Computed values

1. anatase TiO2 supercell of 8 formula units with 2 In and 2 Ta substituting for Ti, lowest arrangement found, stress-free: HSE06 on r²SCAN+rVV10 geometries (remark: the same calculation in r2SCAN+rVV10 missed its lab check; these methods wrongly put other TiO2 phases below rutile) total energy with respect to the rutile phase -52.2 meV per formula unit
2. amorphous ternary oxide containing gallium and zinc in a mole ratio of 1 to 2, Zn atom (bonded to 4 O at 1.92 to 2.06 Å), defect-free, quenched sample 2: HSE06 on r²SCAN geometries (remark: such values missed their lab check; a learned potential made the glass; the sign means little, as η is near 1) ⁶⁷Zn NMR quadrupolar coupling parameter C_Q 22.5 MHz
3. single-layer NbOBr2 with the NbOI2-type structure, at -2% biaxial strain, in a form with no polar shift, on the polar form's lattice: r²SCAN+rVV10 (remark: not checked against measurements; it has no polar well) total energy with respect to the polar structure 0.0 meV per 8-atom cell
4. Al3Sc (Pm-3m, No. 221), unsupported (111) film with a thickness of 1.89 nm, made, 8 atomic layers: PBEsol on rescaled r²SCAN geometries (remark: this method missed its lab check on elements' work functions) work function 4.37 eV
5. reaction Ru(dmbd)(CO)3* → Ru(dmbd)(CO)2* + CO* on Ru(0001) precovered with 7.5 NH per nm², 1.59 nm² cell, dmbd: 2,3-dimethylbutadiene: RPBE//rev-vdW-DF2 (remark: the reactant is unbound in this method, so this means little; the top lies below the separated reactants or products) activation barrier relative to the adsorbed reactant -0.38 eV
6. CH3C(CH2)N/Mo(110): rev-vdW-DF2 (remark: this method missed its lab check) ΔE_form with CH4, NH3 and H2 gases as the energy reference 0.71 eV
7. monoclinic HfO2 (P21/c), Zr on Hf's site, charge -1, spin 1/2, about C1 symmetry, nucleus: Hf with 7 O at 2.05 to 2.25 Å, 5.77 Å from the atom with the most spin: PBEsol on HSE06 geometries ∫(ρ↑ − ρ↓) dV over the atom's Voronoi cell 0.009 electrons
8. AlAs (F-43m, No. 216), Cu interstitial at the (111) ISF, charge +1: DFT (r2SCAN) Bader charge of Cu at the lowest-energy site in the fault -0.06 e, nearest-neighbour distance of Cu at the lowest-energy site in the fault 2.385 angstrom, Q_Bader(Cu), far from the fault 0.21 e, nearest-neighbor distance of Cu far from the fault 2.488 angstrom
9. Al(N(CH3)2)(C2H5)2 adsorbed on Al-terminated Al3Ti(110): optB88-vdW//rev-vdW-DF2 (remark: the same calculation in rev-vdW-DF2 missed its lab check; some starts fell apart, so it may be short-lived) ΔE_ads (negative for stable adsorption) -1.90 eV, formation energy ΔE_f with respect to solid aluminum and gaseous CH4, NH3 and H2 2.31 eV
10. initially bare a-Al2O3 with 0.9 HCl adsorbed per nm², reaction HCl(g) → HCl(surface, split or whole), 1.11 nm² cell: RPA@PBEsol//r²SCAN+rVV10 (remark: not checked against measurements; a rebuilt layer, which a real surface needn't reach; one patch of a glass that a learned potential made) mean ΔE_rxn from zero up to this coverage -2.36 eV
11. a-InGaZnO4 (low density, 5.53 g/cc), Zn atom (with a share of the trapped electrons; neighbours O at 1.92, 1.97 and 2.01 Å; nearest metal In at 2.70 Å; 4.62 Å from the defect) at interstitial H (charge -1; as a hydroxyl; nearest metals In at 2.5 Å, In at 2.7 Å, Ga at 2.9 Å, In at 3.0 Å and Ga at 3.0 Å): LAK ΔSCF on r²SCAN geometries (remark: not checked against measurements; a learned potential made the glass; it may ionize in a larger cell; metals trap two of the electrons, and in HSE06 such forms are almost never as stable as charge +1; without the cell's charged background, about 0.2 eV higher per unit of positive charge) Zn 2p BE shift vs. mean Zn BE of the defect-free film -0.47 eV
12. β-Si3N4 (0001) facet functionalized with NH2 at 6.0/nm² and NH at 6.0/nm², surface Si atom (bonded to 4 N; 1.4 Å below the surface's top heavy atom; one of 9 alike): PBEsol ΔSCF on r²SCAN+rVV10 geometries (remark: its lab check passed, but had no case like this) binding energy E_b of the silicon 2p3/2 level with respect to the vacuum level on a scale anchored to one measured peak 104.71 eV, Si 2p3/2 relative binding energy (substrate line set to zero) 0.16 eV
13. amorphous SiO2 with 4.1 OH per nm², band of the antisymmetric C-H stretch of CH3 bonded to Si (4 modes per cell) at the reacting site after the step O-H* + SiMe3Cl → O-SiMe2Cl* + CH4, 1.5 nm² cell: DFT-PBEsol (remark: not checked against measurements; one small patch, and a learned potential made the glass; the product may have lower forms) IR band intensity per simulation cell (electric field along the surface normal) 0.3 km/mol
14. a free-standing (010) film of 6 cation layers cut from monoclinic (P21/c) ZrO2, with 2 × (O replaced by NH) on each face per 27 Å² cell: r²SCAN+rVV10 (remark: not checked against measurements) ⟨M–O⟩ bond length of 4-coordinated surface O atoms 2.24 angstrom, mean QTAIM charge of surface O with 4 nearest-neighbour cations -1.39 e
15. clean W(110), inhibitor layer of 3-hexyne (bound by hexyne → C6H9* + ½ H2), 1.48 nm² cell, 0.7 molecules per nm²: r²SCAN+rVV10 covered area fraction (van der Waals spheres) 0.23, largest pinhole diameter 8.4 angstrom, average height of each molecule's highest atom above the surface 4.7 angstrom
16. amorphous In2O3 (a-In2O3), O atom (bonded to 3 In; 3.51 Å from the defect) at interstitial H (charge -1; as H on metal; nearest metals In at 1.8 Å, In at 2.2 Å, In at 2.8 Å, In at 3.4 Å and In at 3.5 Å): HSE06 on r²SCAN geometries (remark: such values missed their lab check; a learned potential made the glass; usually not the lowest form at this charge) ¹⁷O QCC (C_Q) 5.53 MHz